DFT results

DFT (r2SCAN) run on rock salt GaN with Nd on 4.17% of the cation sites, stress-free, one quasi-random Ga46Nd2N48 cell (remark: the same calculation in r2SCAN+rVV10 missed its lab check) finished: E − Ewz = 901.7 meV per formula unit
DFT (r2SCAN) run on zinc blende Al0.83Sc0.17N with Gd on 12.5% of the cation sites, stress-free, one quasi-random Al34Sc8Gd6N48 cell (remark: not checked against measurements) finished: E − Ewz = 93.2 meV per formula unit